Computed values

Formula, Space group, Functional, Remark, Result
Sr4Mn4Sn3Ge, #107, DFT-HSE06, not the ground state, net moment 1.62 μB per atom
In4AuAs5, Imm2, MACE-MPA-0 (machine-learned potential), -, volume 28.9 Å³ per atom